Calculated properties

crystal  case  method  remark  weight of the assigned motion in the band [%]
α-cristobalite SiO2(101) with 4.9 single silanols per nm²  band of the symmetric Si-O stretch of O bonded to two Si (mixed with the symmetric Si-C stretch of CH3 bonded to Si; motion of the slab's own bonds; one mode per cell) at the reacting site after the step O-H* + SiMe2(NMe2)2 → O-SiMe2(NMe2)* + HNMe2, 1.6 nm² cell  r²SCAN+rVV10  the product may have lower forms; less sure, as it couples to atoms that were held  30